Simulation summary

Al2CuNiPt2Ti2 in P-4m2, under 5 GPa by PET-OMat-S (machine-learned potential) (remark: without LO-TO splitting) => highest optical phonon frequency at Γ 333 cm-1
GaScSeTe2 in R-3m by rVV10 (remark: without LO-TO splitting) => highest optical phonon frequency at Γ 211 cm-1
ordered NaIn0.5Ga0.5Se2 in I-42m by r2SCAN (remark: without LO-TO splitting) => highest optical phonon frequency at Γ 259 cm-1
kesterite ZnCu2GeTe4, biaxial ε∥ = -1%, (001) plane by MACE-MPA-0 (machine-learned potential) (remark: without LO-TO splitting) => highest optical phonon frequency at Γ 190 cm-1
SnCd3SSe3 in R3m, at 1 GPa by SevenNet-l3i5 (machine-learned potential) (remark: without LO-TO splitting) => highest optical phonon frequency at Γ 208 cm-1
CaCo2SiGa in I4mm by r2SCAN (remark: without LO-TO splitting) => highest optical phonon frequency at Γ 414 cm-1
intermetallic NbV3Pd8 in C2/m, lattice parameters set to Ta3NbPd8 values by PBEsol (remark: doubtful; without LO-TO splitting) => highest optical phonon frequency at Γ 199 cm-1
rubidium tin antimonide (RbSnSb) in P3m1 by PBEsol (remark: without LO-TO splitting) => highest optical phonon frequency at Γ 169 cm-1
antifluorite dimagnesium carbide, biaxial ε∥ = +1.5%, (001) plane by BLYP (remark: without LO-TO splitting) => highest optical phonon frequency at Γ 360 cm-1
strontium tin selenide (SrSn4Se5) in Immm, -3% uniaxial deformation along [010] by PBEsol (remark: without LO-TO splitting) => highest optical phonon frequency at Γ 217 cm-1
CaSb2SnO6 in R3 by PBEsol (remark: without LO-TO splitting) => highest optical phonon frequency at Γ 660 cm-1
L12 InPt3 in Pm-3m by r2SCAN (remark: without LO-TO splitting) => highest optical phonon frequency at Γ 182 cm-1